Computed values

Compound  Space group  Theory  Magnetic moment per atom [Bohr magnetons per atom]
Li2SiTeO6  Pnn2  r2SCAN+rVV10  0.0